Calculations on Al7As6Sb (space group R3m) with DFT (PBEsol) yield a lowest ω_opt(Γ) (< 0 if imaginary) of 35.75 cm-1. With HSE06 hybrid DFT, we obtain for AgBa2As (space group R-3m) a computed VBM–CBM gap of 1.1 eV. Calculations on Cu4NiIr (space group P4/mmm) with r2SCAN meta-GGA yield a mean atomic volume of 12 Å^3/atom. Calculations on B4P2AsSb (space group Amm2) with DFT (PBEsol) yield a speed of sound (longitudinal, polycrystalline) of 8.145 km s⁻¹, a polycrystalline transverse sound velocity of 5.177 km s⁻¹ and an elastic Debye temperature θD of 711.0 K. With DFT-LDA, we obtain for Y2TeSeF2 (space group C2/m) a mean atomic volume of 21 Å^3/atom. Calculations on SnGe2Si5 (space group R3m) with DFT (PBEsol) yield a ΔHf of 0.1 eV atom⁻¹. Calculations on AgSrSi (space group I-4m2) with r2SCAN meta-GGA yield a length of lattice vector a of 4.459 Å, a unit-cell edge length c of 15.17 Å, a theoretical density of 4.923 g/cm³ and a mean NN distance of 2.750 Å. With MS-B86bl, we obtain for Co5WTi4 (space group P4/mmm) a computed VBM–CBM gap of 0.0 eV. Calculations on CoNaF6 (space group R-3) (at the lattice parameters of NaIrF6) with SCAN+rVV10 yield a magnetic moment of 0.2 μ_B/atom. Calculations on MgZn4Se5 (space group R3m) with DFT (PBEsol) (remark: without LO-TO splitting) yield a highest Γ-point phonon frequency of 321 cm-1. Calculations on Cu4AgTi (space group F-43m) with r2SCAN+rVV10 yield a mean atomic volume of 13 Å^3/atom. With AM05, we obtain for AuAgCs6O2 (space group P-6m2) a ΔHf of -0.8 eV atom⁻¹.